NbO(AsO4) (P4/n); r²SCAN; εs 13.4
SrHgTl2 intermetallic (Cmcm); r²SCAN; ΔEf -0.37 eV per atom